We ran DFT-PBE on a 2D sheet of Sb3AsN4 and found that its E_mix (reference: AsN and SbN sheets of the same type) is 6.929 meV atom⁻¹.